At the DD-r2SCANH level, Zn3PbTe2Se2 (#35) shows a theoretical band-gap energy of 1.56 eV.
At the AM05 level, SrCaPt2Ga2 (P-3m1) shows an average DOS within approximately ±0.2 eV of the Fermi level of 0.575 states/eV per atom.
At the mBEEF level, ZnNiRhSc (#216) shows an average Fermi velocity of 3.436 10⁵ m/s.
According to r²SCAN, Cd3Mg2S5 (#44) (under biaxial strain of -1% in the (100) plane) has a longest center-to-vertex distance in the Cd coordination polyhedron of 2.542 angstrom and a strain along the (100) plane normal of 0.996 %.